1. LaScIn2O6 (space group R-3): GW (G₀W₀@r2SCAN) calculated smallest valence-to-conduction band gap at the same k-point 4.587 eV
2. CaMg2H6 (space group P4/mmm): GGA-PBEsol min. optical phonon freq. at Γ (imag. as negative) 158.4 cm^-1, mean high-frequency relative permittivity 4.034, mean long-wavelength refractive index 2.009, refractive index difference n_e − n_o -0.146